formula; space group; system; method; result
In4NAs3; Pmm2, orthorhombic; -; DFT-r2SCAN; density of states within about 0.2 eV of the Fermi energy 0.030 states/eV per atom
V3Fe4; I4/mmm; +2% biaxial strain in the (001) plane; PBEsol+DMFT; "largest local d moment surviving at long times in the paramagnet 1.274 Bohr magnetons; max. instantaneous d moment 2.083 Bohr magnetons; effective mass enhancement 2.797"